Computed values

Compound; Space group; System; Method; Remark; Result
MnNi2; I41/amd; (101) surface, 10.4 Å film; r2SCAN+rVV10; -; magnetic moment 1.72 μB per atom
tetragonal SrCuSF; #129; (100) slab, thickness t = 9.7 Å; HSE06; -; ionization energy 4.49 eV
W3Pd; Pm-3n; -; PBEsol+DMFT; -; "largest lasting moment of a d shell in the paramagnet 0.030 μB; largest instantaneous moment of a d shell 0.901 μB; mass enhancement of the quasiparticles 1.010"
tetragonal ordered Hf0.5Zr0.5Au; #99; v_{Hf}^0 defect, simulation box of 32 atoms; vdW-DF3-opt2; -; density of states within about 0.4 eV of the Fermi level 0.617 states/eV per atom
Ca3Zn9InGa2; Fmm2; -; r²SCAN; -; mean distance from In to its 5 nearest neighbours 2.691 Å
triclinic MgPb3TeS2Se; #1; -; MACE-MPA-0 (machine-learned potential); -; bulk modulus 22 GPa
monoclinic CaFe4Al8; #12; v_{Al}^0 defect (14-fold site), simulation box of 26 atoms; PBEsol; -; "mean outward shift of the defect site's first shell of neighbours -0.009 Å; largest shift of a host atom 0.224 Å"
tetragonal HfPd2Cu; #139; -; vdW-DF3-opt1; -; "density of states within about 0.2 eV of the Fermi level 0.372 states/eV per atom; mean Fermi velocity 5.444 10⁵ m/s"
SrHgO2; -; thin (11-20)-oriented layer, thickness: approx. 12 Å; optB88-vdW; -; ionization energy 4.07 eV
monoclinic FeNi4Al; #12; -; PBEsol; -; lowest optical phonon at the zone centre (negative if imaginary) 129.6 cm⁻¹
monoclinic LaBrI2; #11; (010) slab, thickness t = 11.4 Å; PBEsol; -; surface energy 0.30 J/m²
MgZnSn3O8; Cm; neutral Zn-on-Sn antisite (site 2 of 2), 26-atom cell; PBEsol; -; "net spin moment of the cell 2 μB; largest spin moment on one atom 0.277 μB"
NbW3Mo2C3; P3m1; Mn substituting for Nb, 1 in 4; HSE06; -; density of states within about 0.4 eV of the Fermi level 0.351 states/eV per atom
triclinic AgAuCdO4; #2; -; PBEsol; -; volume 12.4 Å³ per atom
tetragonal Pb4SnSSe4; #87; (100) slab, thickness t = 14.3 Å; LDA; doubtful: it includes the strain energy of another functional's geometry; surface energy 0.52 J/m²
monoclinic ZnGePAs; #9; S_{P} defect, substituted fraction x = 1/8; r²SCAN; doubtful; substitution energy 0.44 eV
tetragonal Ni3Au4; #139; -; r²SCAN; -; "lattice constant a 2.860 Å; lattice constant c 24.90 Å"
tetragonal Sr4Rh2Au2CN; #139; -; r²SCAN; -; bulk modulus 71 GPa
orthorhombic WRh2Co; #40; Co_{W}^0 defect, simulation box of 32 atoms; HSE06; -; "density of states within about 0.4 eV of the Fermi level 0.343 states/eV per atom; spin polarisation near the Fermi level -6.60 %; largest spin moment on one atom 2.440 μB"
tetragonal Y8Al; #139; -; r²SCAN; -; computed band gap 0.00 eV
orthorhombic Ba2Au5Ag5; #47; Ca_{Ba} defect (next to 12 Ag and 6 Au), substituted fraction x = 1/4; LDA; doubtful: it includes the strain energy of another functional's geometry; substitution energy 0.00 eV
trigonal TaPt2S3Se3; #156; O_{i}^0 defect, simulation box of 36 atoms; MS-B86bl; -; density of states within about 0.4 eV of the Fermi level 0.154 states/eV per atom
monoclinic BaMnAs2O8; #12; (110) slab, thickness t = 8.9 Å; PBEsol; not the ground state; largest spin moment on one atom 2.127 μB
tetragonal Mn2Co3Ni3; #99; Cu_{Co} defect (next to 4 Co, 4 Mn and 4 Ni), 16.7% Cu doping; PBEsol; -; "density of states within about 0.4 eV of the Fermi level 1.266 states/eV per atom; spin polarisation near the Fermi level 31.03 %; net spin moment of the cell 14.13 μB; largest spin moment on one atom 2.656 μB"
triclinic Tl2GeSe3; #2; vanadium at the Ge position, substituted fraction x = 1/6; r²SCAN; -; "net spin moment of the cell 1 μB; largest spin moment on one atom 1.032 μB"
orthorhombic TaRh6Pt5; #65; Au_{Pt} defect (site 2 of 3), substituted fraction x = 1/15; PBEsol; -; density of states within about 0.4 eV of the Fermi level 1.139 states/eV per atom
Mn5Si3-type Zr5Si3; -; In_{Si} defect, substituted fraction x = 1/12; r²SCAN; -; substitution energy 1.65 eV
orthorhombic InSb3S6; #36; two-dimensional structure, 1-layer; sX-LDA; -; electron affinity 4.56 eV
Hf7CrZn4N4; Cm; -; PBEsol; -; volume 14.6 Å³ per atom
ullmannite-type IrBiTe; -; (001) slab, thickness t = 16.3 Å; HSE06; -; ionization energy 4.96 eV
tetragonal Ag2CuSnS4; #82; Al_{Sn} defect, substituted fraction x = 1/4; PBEsol; -; density of states within about 0.4 eV of the Fermi level 0.551 states/eV per atom
tetragonal ordered IrIn0.2Al0.8; #123; (101) slab, thickness t = 8.8 Å; r2SCAN+SOC; -; density of states within about 0.2 eV of the Fermi level 0.427 states/eV per atom